bare monoclinic WO3(001), etch step F2(g) → F (on 1 O) + F (on 1 W) (F2 breaking its F-F bond), 1.08 nm² cell / ωB97M-V//r²SCAN+rVV10 (remark: not checked against measurements; a lower path may exist) / activation barrier (from the adsorbed state): 0.80 eV / transition-state energy (relative to the separated reactants): 0.61 eV / reverse barrier: 1.91 eV / overall barrier (largest rise from any state to a later one): 0.80 eV
ZrSiO4 (I41/amd), Y on Zr's site next to a vacancy of O, charge 0, spin 1/2, about Cs symmetry, nucleus: Y with 7 O at 2.17 to 2.37 Å, part of the defect, 3.7 Å from the atom with the most spin / r²SCAN on HSE06 geometries (remark: this charge is never the stable one; the isotropic part lacks core polarization) / isotropic ⁸⁹Y hyperfine coupling a: -10.1 MHz / axial ⁸⁹Y hyperfine coupling b (A∥ = a + 2b): -2.56 MHz
AsGa, selenium substituting for arsenic paired with zinc substituting for gallium, charge 0, atom: As with 1 Zn at 2.42 Å and 3 Ga at 2.43 to 2.44 Å, 2.4 Å from the defect / r²SCAN ΔSCF (remark: such values missed their lab check; one k-point can split like atoms by about 0.3 eV) / core-level As 3d binding-energy shift (relative to the perfect crystal): -0.27 eV / initial-state part of the As 3d shift (relative to the perfect crystal): -0.30 eV / final-state (screening) part of the As 3d shift (relative to the perfect crystal): 0.03 eV
elementary step H2O2* → OOH* + H* on CO-covered Ir(111) with 7.8 preadsorbed CO per nm², 1.03 nm² cell / rev-vdW-DF2 (remark: this method missed its lab check on clean surfaces' barriers; the layer rearranges into a higher form than its reference, and a lower one may exist) / activation barrier from the adsorbed reactant: 0.56 eV
vacuum-separated Hf0.5Zr0.5O2 (111) slab containing 5 cation planes and constructed from the nonpolar orthorhombic structure (space group Pbcn), indexed on a 4.9 × 5.7 × 5.2 Å cell, Hf and Zr in alternate planes, with 1 HF taken up on each face per 48 Å² cell / r²SCAN on r²SCAN+rVV10 geometries (remark: not checked against measurements; it may have no barrier to the lower form; only metastable) / surface energy (mean of both faces, relative to the crystal and free HF at 0 K): 0.6 J/m² / energy relative to the bulk monoclinic (P21/c) phase and free HF at 0 K: 279.3 meV per cation
reactant complex of the gas-phase abstraction Rh(EtCp)(chd) + OH → Rh(cyclo[C(CHCH3)CHCHCHCH])(chd) + H2O, doublet; chd: 1,3-cyclohexadiene / PBE0-D3(BJ)//ωB97X-D3(BJ) (remark: not checked against measurements) / enthalpy at 298 K relative to the separated reactants: -139.2 kJ/mol
the reaction SiH3CH3* → CH3* + SiH3* on Si-terminated tetragonal MoSi2(112) precovered with 16.9 F per nm², 1.24 nm² cell / RPBE//rev-vdW-DF2 (remark: not checked against measurements; the surface itself rearranges; the layer rearranges into a higher form than its reference, and a lower one may exist; the layer has a lower arrangement that the search missed; may include a further rebuilding of the surface) / reaction energy (each species adsorbed separately): 2.01 eV
monoclinic Al7InN8 (Cm, No. 8), barium substituting for indium, an ordered alloy / DFT-HSE06 (remark: not checked against measurements) / zero phonon line (electron capture at charge 0): 2.79 eV / relaxation energy (electron capture at charge 0): 0.80 eV / mean phonon energy (electron capture at charge 0): 65 meV / lower bound on the Huang Rhys factor (electron capture at charge 0): 12.2 / classical barrier to nonradiative capture (electron capture at charge 0): 1.24 eV / emission peak if radiative (electron capture at charge 0): 1.99 eV
Mg and Si co-doped wurtzite GaN (16.7% and 16.7% of cation sites, respectively), (0001) film at +2% biaxial strain, one quasi-random Ga32Mg8Si8N48 cell, lowest unconstrained path found for polarization reversal in 48 formula units / HSE06 on r²SCAN+rVV10 geometries / calculated band gap (at the transition state): 3.0 eV
Hf0.25Zr0.75O2 (polar orthorhombic Pca2₁) doped with Ga on 12.5% of the cation sublattice and charge-balanced by vacancies on 3.12% of O sites, stress-free, one quasi-random Zr21Hf7Ga4O62 cell / r²SCAN+rVV10 (remark: the polar phase is strongly distorted) / volume per cation site: 33.50 Å³ / mean polar displacement of the anions from their fluorite sites: 0.189 Å
CH3C(O)2CHC(CH3)O(ad) → acac(ad) + O(ad) on platinum (111), acac: acetylacetonate / harmonic transition-state theory on optB88-vdW//rev-vdW-DF2 (remark: the same calculation in rev-vdW-DF2 missed its lab check on barriers) / log10 of the forward rate constant in s⁻¹ (200 °C): 6.4 / log10 of the forward rate constant in s⁻¹ (300 °C): 7.6 / log10 of the forward rate constant in s⁻¹ (400 °C): 8.5 / log10 of the backward rate constant in s⁻¹ (300 °C, per site at unit coverages): 5.2
self-trapped holes (a peroxide at charge +2) in amorphous Ga-Zn oxide (Ga:Zn = 1:1), on atoms within a few Å of an O site at the top of the valence band, originally bonded to Ga at 1.99 Å, Zn at 2.00 Å, Zn at 2.04 Å, Ga at 2.05 Å / DD-PBE0 (remark: a learned potential made the glass; not checked against measurements, and a related check on crystals missed; one site in one model) / transition level below conduction band (+2/0): 2.59 eV / transition level above valence band (+2/0): 1.51 eV